HSE run on V₂FeGa (space group Ama2, No. 40), neutral antisite vanadium on the Fe sublattice, supercell size: 32 atoms, reference: pure elements (remark: doubtful: it includes the strain energy of another functional's geometry) finished: formation energy = -1.49 eV
r²SCAN run on ScNb₂Al (space group P4/mmm, No. 123), Zr_Sc, site fraction 1/8 finished: energy of substitution = -0.09 eV
r²SCAN run on Sc₃Zn₂Ga (space group P3̄m1, No. 164) finished: density of states within about 0.4 eV of the Fermi energy = 0.633 states/eV per atom
RS-DDH run on TiN₃Cl₃ (space group P1̄, No. 2) finished: calculated max. energy gap near E_F = 4.499 eV, calculated energy gap between occupied and unoccupied states = 4.499 eV
GGA-PBEsol run on MgYSc₄ (space group P4/mmm, No. 123), (101) surface, 9.6-Å-thick slab finished: density of states within about 0.2 eV of the Fermi energy = 1.804 states/eV per atom
LDA run on Au₃Mg₂Cu₂ (space group I4mm, No. 107) finished: density of states within about 0.4 eV of the Fermi energy = 0.312 states/eV per atom
optPBE-vdW run on Fe₅Ir₄ (space group I4/mmm, No. 139), (110) surface, 11.0-Å-thick slab (remark: doubtful: it includes the strain energy of another functional's geometry) finished: specific surface energy = 2.63 J/m2
vdW-DF2 run on anticotunnite Mg₂Si, (010) surface, 8.3-Å-thick slab finished: calculated electronic band gap = 0.00 eV [experimental value: bulk Mg2Si (cubic, Fm-3m): band gap 0.77 eV]
MACE-MPA-0 (machine-learned potential) run on V₈Co (space group I4/mmm, No. 139) finished: bulk elastic modulus = 198 GPa
r²SCAN+rVV10 run on epsilon-InSe, Nb_Se (site 2 of 2), site fraction 1/16 (remark: doubtful: the moment doesn't fit the electron count, so bands are partly filled on this k-mesh) finished: calculated energy gap between occupied and unoccupied states = 0.000 eV
GGA-PBEsol run on CaMgLaAg (space group P4mm), (110) surface, 8.0 Å film finished: density of states within about 0.2 eV of the Fermi energy = 0.962 states/eV per atom
HISS run on TaIr (space group Pmma, No. 51), Mn_Ta (site 2 of 2), site fraction 1/12 finished: density of states within about 0.4 eV of the Fermi energy = 0.500 states/eV per atom, spin polarisation near the Fermi level = 3.04 %, cell spin magnetic moment = 3.108 μB, largest on-site spin moment = 4.247 μB
GGA-PBEsol run on SrCo₄O₈ (space group R3̄m, No. 166), neutral V_Co (site 2 of 2), supercell size: 26 atoms, reference: pure elements finished: formation energy = 4.96 eV
r²SCAN+rVV10 run on Mg3V2O8 (space group Cmce) finished: formation enthalpy = -2.88 eV/atom
r²SCAN+SOC run on Zr₂GaN (space group R3m, No. 160), (112̄0) surface, 6.4-Å-thick slab finished: work function = 3.08 eV
GGA-PBEsol run on V₃Rh₅ (space group Amm2, No. 38), neutral v_Rh (site 2 of 3), 32-atom simulation cell finished: density of states within about 0.4 eV of the Fermi energy = 1.060 states/eV per atom, spin polarisation near the Fermi level = 0.12 %, cell spin magnetic moment = 0.283 μB, largest on-site spin moment = 0.327 μB
MGGAC run on ScRu₂CoGa₄ (space group R3̄m, No. 166), Fe_Co, site fraction 1/4 finished: density of states within about 0.4 eV of the Fermi energy = 0.446 states/eV per atom
vdW-DF3-opt1 run on La₂Au₄Ag₃, thin film exposing the (001) face, ~7 Å thick, indexed on the ordered crystal's axes, outermost Au replaced by Cu finished: density of states within about 0.2 eV of the Fermi energy = 0.655 states/eV per atom
GGA-PBEsol run on MgNi₄Ga₃ (space group R3̄m, No. 166) finished: bulk elastic modulus = 150 GPa
HSE run on Pt5Zn (space group P4/mmm) finished: calculated electronic band gap = 0.00 eV
TASK run on GaAlPAs (space group P3m1), (11-20) surface, 5.9 Å film finished: calculated electronic band gap = 1.67 eV
mBEEF run on ordered Mg₀.₅Cd₀.₅S₀.₅Se₀.₅ (space group Pm, No. 6), (010) surface, 10.4-Å-thick slab finished: valence band maximum below the vacuum level = 6.50 eV
r²SCAN+SOC run on ordered Ag₃In₀.₅Al₀.₅ (space group R3̄, No. 148) finished: atomic volume = 18.2 Å³/atom
r²SCAN run on ordered Ba₀.₅Sr₀.₅MgBi₂ (space group I4mm, No. 107), (100) surface, 6.9-Å-thick slab finished: work function = 3.94 eV